{"compound": "F2O2U", "space_group": "R-3m", "system": "carriers: electrons, level: amset-hse06, length: 12, thickness: 3, oxide: 0.7, gates: 2, supply: 0.6, off: -8, mobility: 1.22", "method": "HSE06", "rate at which polar phonons scatter the channel's electrons [per ps]": 99.8}